formula & case & functional & remark & activation energy (E_a) relative to the adsorbed reactant state [eV] \\
\hline
reaction C2H2* → 2 CH* on Si-terminated tetragonal MoSi2(112) precovered with 7.3 Si per nm² & surface cell area 1.24 nm² & optB88-vdW//rev-vdW-DF2 & the same calculation in rev-vdW-DF2 missed its lab check on clean surfaces' barriers; the surface itself rearranges; the layer rearranges into a lower form than its reference; the barrier may be too high, as the path starts above the reactants' lowest state; counts from the reactant's rearranged layer; the top may be too high, as its layer is in a higher form than the reactant's; the search may have missed a lower arrangement of the layer & 1.97 \\